Calculations on Zn2SSe (P3m1, trigonal) ((0001) in-plane biaxial strain of +1%) with DFT-r2SCAN yield an average lattice thermal conductivity at 300 K of 14.80 W m-1 K-1, a lattice thermal conductivity perpendicular to the c axis at 300 K of 15.02 W m-1 K-1, a lattice thermal conductivity parallel to c (300 K) of 14.37 W m-1 K-1 and an average lattice thermal conductivity of the isotopically pure crystal at 300 K of 15.59 W m-1 K-1.

Calculations on Ga5Al3As8 (R3m, rhombohedral) with PET-OMAD-S (machine-learned potential) yield an average lattice thermal conductivity at 300 K of 24.41 W m-1 K-1, a lattice thermal conductivity perpendicular to the c axis at 300 K of 27.84 W m-1 K-1, a lattice thermal conductivity parallel to c (300 K) of 17.56 W m-1 K-1 and an average lattice thermal conductivity of the isotopically pure crystal at 300 K of 24.66 W m-1 K-1.